Computed values

FNSi [Pmn2_1, no. 31] by r2SCAN+rVV10 → K/μ 1.45, vl 7.22 km/s, transverse sound velocity 4.33 km/s, Debye sound velocity vD 4.79 km/s, Debye temperature 637 K, minimum lattice thermal conductivity κ_min 1.8 W/m-K
Ti5V [Amm2, no. 38] by r2SCAN (remark: metallic, and in good metals electrons carry most of the heat) → K/μ 2.83, vl 5.77 km/s, transverse sound velocity 2.83 km/s, Debye sound velocity vD 3.18 km/s, Debye temperature 368 K, minimum lattice thermal conductivity κ_min 0.96 W/m-K